Relaxed structures from a DFT study of the etch step *GaF2 + HF(g) → *GaF2-F + H (on 1 P), where F is shared with Ga (HF splitting its H-F bond; once the site has reacted with 2 HF) on bare GaP(110)

They can include metastable forms and reference structures, such as a clean host or a free molecule. Learned potentials proposed many of the starting structures, and made any amorphous part.

A slab (F2Ga30H2P30), relaxed in r2SCAN+rVV10 with the first 24 atoms held:
64
Lattice="11.5331 0 0 0 10.8735 0 0 0 25" pbc="T T F"
P 1.923 1.507 6
P 5.767 1.509 6
P 9.61 1.507 6
P 1.922 6.945 6.001
P 5.767 6.945 6
P 9.611 6.945 6.001
Ga 0 0.376 6.609
Ga 3.845 0.375 6.609
Ga 7.688 0.375 6.609
Ga 0 5.812 6.609
Ga 3.845 5.813 6.609
Ga 7.689 5.813 6.609
Ga 1.923 2.694 8.055
Ga 5.767 2.695 8.055
Ga 9.611 2.694 8.055
P 0 4.058 8.123
P 3.844 4.06 8.124
P 7.689 4.06 8.124
Ga 1.922 8.131 8.055
Ga 5.767 8.131 8.055
Ga 9.611 8.131 8.055
P 0 9.496 8.125
P 3.844 9.496 8.125
P 7.689 9.496 8.125
Ga 0.004 0.003 10.043
Ga 7.684 0.003 10.042
P 1.943 1.349 10.016
P 5.746 1.35 10.016
P 9.611 1.372 10.045
Ga 0.013 5.446 10.042
Ga 7.675 5.447 10.043
Ga 3.845 5.465 10.039
P 9.611 6.803 10.029
P 1.925 6.843 10.067
P 5.763 6.844 10.068
Ga 3.845 10.787 10.12
Ga 1.941 2.725 11.915
Ga 5.747 2.725 11.915
P 0.013 9.453 11.938
P 7.675 9.453 11.938
Ga 9.612 2.695 12.015
P 0.001 4.054 11.97
P 3.844 4.089 11.985
P 7.687 4.053 11.969
Ga 9.61 8.103 12.007
Ga 2.047 8.199 12.061
Ga 5.642 8.2 12.062
P 3.843 9.687 12.156
Ga 7.83 0.262 13.471
Ga 11.393 0.262 13.471
Ga 0.023 5.834 13.467
Ga 7.666 5.834 13.464
Ga 3.846 5.854 13.523
P 1.855 1.376 13.88
P 5.833 1.374 13.88
P 9.611 1.52 14.129
P 9.61 6.938 14.064
P 1.916 6.967 14.107
P 5.774 6.97 14.107
Ga 3.844 0.437 14.79
H 1.458 2.325 14.853
H 6.229 2.324 14.852
F 3.842 9.625 15.283
F 3.843 1.456 16.257

A slab (F3Ga30H3P30), relaxed in r2SCAN+rVV10 with the first 24 atoms held:
66
Lattice="11.5331 0 0 0 10.8735 0 0 0 25" pbc="T T F"
P 1.923 1.507 6
P 5.767 1.509 6
P 9.61 1.507 6
P 1.922 6.945 6.001
P 5.767 6.945 6
P 9.611 6.945 6.001
Ga 0 0.376 6.609
Ga 3.845 0.375 6.609
Ga 7.688 0.375 6.609
Ga 0 5.812 6.609
Ga 3.845 5.813 6.609
Ga 7.689 5.813 6.609
Ga 1.923 2.694 8.055
Ga 5.767 2.695 8.055
Ga 9.611 2.694 8.055
P 0 4.058 8.123
P 3.844 4.06 8.124
P 7.689 4.06 8.124
Ga 1.922 8.131 8.055
Ga 5.767 8.131 8.055
Ga 9.611 8.131 8.055
P 0 9.496 8.125
P 3.844 9.496 8.125
P 7.689 9.496 8.125
Ga 7.684 0.01 10.045
Ga 11.529 0.016 10.037
P 1.941 1.362 10.019
P 5.742 1.363 10.027
Ga 0.003 5.435 10.044
Ga 3.858 5.46 10.038
P 1.926 6.815 10.043
P 9.608 6.796 10.03
P 9.606 1.381 10.053
Ga 7.681 5.429 10.056
P 5.773 6.837 10.068
Ga 3.843 10.798 10.113
Ga 1.945 2.734 11.925
Ga 5.743 2.728 11.944
P 0.013 9.463 11.897
P 7.676 9.456 11.936
P 7.7 4.033 11.994
P 11.526 4.046 11.977
P 3.839 4.117 12.008
Ga 9.616 8.112 11.995
Ga 2.028 8.211 11.971
Ga 5.641 8.21 12.043
Ga 9.625 2.643 12.071
P 3.833 9.682 12.138
Ga 7.856 0.241 13.498
Ga 7.648 5.831 13.465
Ga 11.495 5.829 13.456
Ga 3.852 5.895 13.543
Ga 11.487 0.092 13.635
P 1.879 1.399 13.874
P 5.846 1.351 13.895
P 1.865 6.987 14.038
P 5.774 7.003 14.114
P 9.582 6.954 14.066
P 9.672 1.438 14.164
Ga 3.832 0.457 14.819
H 1.469 2.335 14.855
H 6.237 2.296 14.874
H 1.096 8.782 14.915
F 0.511 9.541 15.152
F 3.678 9.625 15.248
F 3.907 1.405 16.326

A slab (F3Ga30H3P30), relaxed in r2SCAN+rVV10 with the first 24 atoms held:
66
Lattice="11.5331 0 0 0 10.8735 0 0 0 25" pbc="T T F"
P 1.923 1.507 6
P 5.767 1.509 6
P 9.61 1.507 6
P 1.922 6.945 6.001
P 5.767 6.945 6
P 9.611 6.945 6.001
Ga 0 0.376 6.609
Ga 3.845 0.375 6.609
Ga 7.688 0.375 6.609
Ga 0 5.812 6.609
Ga 3.845 5.813 6.609
Ga 7.689 5.813 6.609
Ga 1.923 2.694 8.055
Ga 5.767 2.695 8.055
Ga 9.611 2.694 8.055
P 0 4.058 8.123
P 3.844 4.06 8.124
P 7.689 4.06 8.124
Ga 1.922 8.131 8.055
Ga 5.767 8.131 8.055
Ga 9.611 8.131 8.055
P 0 9.496 8.125
P 3.844 9.496 8.125
P 7.689 9.496 8.125
Ga 0.002 0.011 10.043
Ga 7.681 0.016 10.035
P 1.94 1.361 10.024
P 5.741 1.354 10.022
P 9.612 1.382 10.047
Ga 0.024 5.444 10.042
Ga 3.854 5.45 10.048
Ga 7.668 5.436 10.045
P 9.614 6.782 10.008
P 1.935 6.837 10.069
P 5.763 6.838 10.066
Ga 3.842 10.79 10.124
Ga 1.937 2.741 11.929
Ga 9.593 8.124 11.93
P 0.013 9.458 11.94
P 7.672 9.468 11.901
Ga 5.761 2.672 11.965
Ga 9.618 2.682 12.035
P 7.684 4.036 11.972
P 3.862 4.073 12.002
P 11.523 4.08 11.987
Ga 2.049 8.207 12.049
Ga 5.648 8.206 12.045
P 3.846 9.688 12.159
Ga 7.595 5.817 13.447
Ga 11.416 0.277 13.476
Ga 3.829 5.849 13.524
Ga 0.04 5.865 13.486
Ga 7.899 0.092 13.632
P 5.893 1.306 13.928
P 1.877 1.388 13.89
P 9.554 6.937 13.992
P 9.63 1.524 14.12
P 1.92 6.999 14.123
P 5.745 6.985 14.111
Ga 3.87 0.508 14.864
H 1.449 2.336 14.852
H 6.283 2.275 14.886
H 8.788 8.643 14.852
F 8.312 9.479 15.126
F 3.8 9.695 15.348
F 3.832 1.56 16.304

A slab (F3Ga30H3P30), relaxed in r2SCAN+rVV10 with the first 24 atoms held:
66
Lattice="11.5331 0 0 0 10.8735 0 0 0 25" pbc="T T F"
P 1.923 1.507 6
P 5.767 1.509 6
P 9.61 1.507 6
P 1.922 6.945 6.001
P 5.767 6.945 6
P 9.611 6.945 6.001
Ga 0 0.376 6.609
Ga 3.845 0.375 6.609
Ga 7.688 0.375 6.609
Ga 0 5.812 6.609
Ga 3.845 5.813 6.609
Ga 7.689 5.813 6.609
Ga 1.923 2.694 8.055
Ga 5.767 2.695 8.055
Ga 9.611 2.694 8.055
P 0 4.058 8.123
P 3.844 4.06 8.124
P 7.689 4.06 8.124
Ga 1.922 8.131 8.055
Ga 5.767 8.131 8.055
Ga 9.611 8.131 8.055
P 0 9.496 8.125
P 3.844 9.496 8.125
P 7.689 9.496 8.125
P 1.919 1.365 10.027
P 5.764 1.359 10.026
P 9.616 1.378 10.046
Ga 7.692 5.44 10.045
Ga 3.842 5.458 10.042
P 5.773 6.824 10.05
P 9.613 6.812 10.039
Ga 7.703 10.872 10.048
Ga 11.532 5.432 10.05
P 1.913 6.822 10.052
Ga 3.837 10.861 10.063
Ga 11.525 10.86 10.066
Ga 5.759 2.754 11.921
Ga 1.926 2.721 11.952
Ga 9.618 2.657 12.049
P 3.836 4.085 11.979
P 7.707 4.051 11.964
P 11.525 4.053 11.981
Ga 9.641 8.117 12.027
P 3.836 9.503 11.969
P 7.702 9.477 11.961
P 11.528 9.519 11.982
Ga 1.909 8.135 12.051
Ga 5.747 8.13 12.051
Ga 7.863 0.295 13.516
Ga 0.005 5.825 13.492
Ga 7.691 5.819 13.469
Ga 3.838 5.858 13.499
Ga 11.396 0.074 13.849
P 1.9 1.307 13.831
P 5.771 1.293 13.803
Ga 3.81 10.819 13.906
P 9.623 1.558 14.149
P 5.781 6.95 14.104
P 9.607 6.945 14.087
P 1.913 6.964 14.117
H 5.883 2.139 14.93
H 1.909 2.148 14.964
F 3.934 9.785 15.323
F 11.515 9.869 15.3
H 0.863 10.647 16.387
F 1.366 0.453 16.813
